Simulation summary

Al1 As3 Ga3 In2 Sb3 (P1, triclinic) was studied in PBEsol, where its computed band gap equals 0.00 eV. Within LDA, a sheet of ScTaS4 (P2/m) (1 layer) is found to have an ionization potential of 6.25 eV. Within HSE12, C1 N3 Nb2 Ta2(11-20) surface (P-3m1, trigonal) (7.7 Å film) is found to have a computed band gap of 0.00 eV. Within HSE12, a substitutional scandium impurity at the tantalum site in Mg1 Ta1 Ti1 (P4/nmm, tetragonal) (1 in 8) is found to have a density of states within about 0.4 eV of the Fermi level of 0.575 states/eV per atom. Within revTPSS, a neutral vacant potassium site in K2 La1 O6 Ru1 (Fm-3m, cubic) (30-atom cell) is found to have a density of states within about 0.4 eV of the Fermi level of 0.450 states/eV per atom. Within PBEsol, C5 Ca4 Fe1 Ni2 (C2/m, monoclinic) (remark: not the ground state) is found to have a formation energy of -0.13 eV per atom. Within HISS, O1 Pd1 Sc3(100) surface (I4/mcm, tetragonal) (12.1 Å film) is found to have a work function of 2.97 eV. Ag1 Cu3 In1(001) surface (P-1, triclinic) (12.1 Å film) was studied in N12, where its work function equals 3.94 eV.